Compound  System  Method  Remark  Initial-state Ga 1s core-level shift (CLS) from the mean Ga binding energy in the defect-free film [eV]  Change in the atom's initial-state Ga 1s binding energy on introducing the defect [eV]
amorphous InGaZnO4 (cooled at 3 K/ps)  Ga atom (bonded to 5 O; to 4 O without the defect; 3.65 Å from the defect) at an O vacancy holding one H (charge -1; as H on metal; the missing O was bonded to 1 In, 1 Ga and 2 Zn; nearest metals Ga at 1.2 Å, Ga at 1.7 Å, Ga at 2.8 Å, Zn at 3.0 Å and In at 3.3 Å)  r2SCAN  not checked against measurements; a learned potential made the glass; it may ionize in a larger cell; metals trap two of the electrons, and in HSE06 such forms are almost never as stable as charge +1; without the cell's charged background, about 0.2 eV higher per unit of positive charge; with the core hole its sign may differ  0.12  0.02